{"formula": "Hf3Zr6Ti3Fe2Se4", "sg": "P31m, trigonal", "xc": "PET-OMat-S (machine-learned potential)", "C44 [GPa]": 65.49, "highest zone-center phonon frequency of the computed cell [cm^-1]": 266.2, "ΔE_mix vs. P31m Hf3Zr3FeSe2 and P31m Zr3Ti3FeSe2 [meV atom⁻¹]": 21.53, "Poisson's ratio νH in the Hill approximation": 0.288, "aggregate compressional wave velocity VP [km s⁻¹]": 4.851, "transverse acoustic velocity vT in polycrystalline form [km s⁻¹]": 2.647}
{"formula": "NaAgN2O4", "sg": "Fdd2", "case": "(100) surface, 9.6 Å film", "xc": "HSE06 hybrid DFT", "electron affinity [eV]": 2.82}
{"formula": "ordered Si0.5Ge0.25Sn0.25", "sg": "P-3m1, trigonal", "case": "arsenic substituting for germanium, 1 out of 8", "xc": "vdW-DF3-opt1", "calculated HOMO-LUMO energy gap ΔEHL [eV]": 0.000}
{"formula": "SiSSe", "sg": "C2/m, monoclinic", "case": "arsenic substituting for sulfur, 10% As doping", "xc": "HSE06+D3", "calculated widest gap in the density of states around EF [eV]": 1.759, "calculated HOMO-LUMO energy gap ΔEHL [eV]": 1.759, "total spin moment ms of the cell [μ_B]": 1, "largest atomic spin magnetic moment [μ_B]": 0.380}
{"formula": "TaSn3S2Se6", "sg": "P3m1, trigonal", "case": "neutral vacancy on the selenium sublattice (site 1 of 6), 48 atoms per supercell", "xc": "DFT-LDA", "remark": "doubtful: the average over energy may be far from the value at the Fermi level itself, and can even change the other way", "near-Fermi-level density of states (DOS, window half-width ≈ 0.4 eV) [states/eV per atom]": 0.180}
{"formula": "ThTlTe2Br(0 0 1)", "sg": "P21/m, monoclinic", "case": "9.1 Å thick film", "xc": "r2SCAN+SOC", "valence band maximum below the vacuum level [eV]": 5.95}
{"formula": "MnFe3(0001)", "sg": "P63/mmc, hexagonal", "case": "5.8 Å thick film", "xc": "HSE06 hybrid DFT", "calculated band gap Eg [eV]": 0.00}
{"formula": "ordered GaP0.5Sb0.5", "sg": "P1, triclinic", "case": "neutral interstitial hydrogen, 32 atoms per supercell", "xc": "DFT (PBEsol)", "calculated widest gap in the density of states around EF [eV]": 0.308, "calculated HOMO-LUMO energy gap ΔEHL [eV]": 0.000}
{"formula": "PbHfO3", "sg": "R-3c", "xc": "HSE06 hybrid DFT", "median ħω of optical transitions [eV]": 7.992}
{"formula": "Rb2LiVCl6", "sg": "R-3m, rhombohedral", "case": "thallium substituting for rubidium (site 1 of 2), 1 out of 8", "xc": "DFT-LDA", "near-Fermi-level density of states (DOS, window half-width ≈ 0.4 eV) [states/eV per atom]": 0.403, "near-EF spin polarization [%]": 100, "total spin moment ms of the cell [μ_B]": 8, "largest atomic spin magnetic moment [μ_B]": 1.961}
{"formula": "Ca2Pt4CuSi3", "sg": "P-4m2, tetragonal", "case": "neutral antisite calcium on the silicon sublattice (4-fold site), vs. pure elements, 30 atoms/cell", "xc": "r2SCAN meta-GGA", "ΔEf [eV]": 0.82}
{"formula": "Cs3PtO4", "sg": "I4/mmm", "case": "(100) surface, 6.7 Å film", "xc": "DFT (PBEsol)", "surface energy γ [J m-2]": 0.35}
{"formula": "Sr3AlGaAs4", "sg": "C2, monoclinic", "xc": "r2SCAN0", "remark": "doubtful: it includes the strain energy of another functional's geometry", "ΔE_mix vs. C2/c Sr3Ga2As4 and C2/c Sr3Al2As4 [meV atom⁻¹]": 0.443}
{"formula": "NiTi(0 0 1)", "sg": "P21/m, monoclinic", "case": "9.3 Å thick film", "xc": "DFT (PBEsol)", "vacuum work function [eV]": 3.95}
{"formula": "Cr2Rh3", "sg": "I4/mmm, tetragonal", "case": "neutral interstitial oxygen, 25 atoms per supercell", "xc": "MS-PBEl", "near-Fermi-level density of states (DOS, window half-width ≈ 0.4 eV) [states/eV per atom]": 0.893}
{"formula": "Ti2Ta2C3", "sg": "P-1, triclinic", "case": "scandium substituting for tantalum, 1 out of 8", "xc": "r2SCAN-L", "near-Fermi-level density of states (DOS, window half-width ≈ 0.4 eV) [states/eV per atom]": 0.334}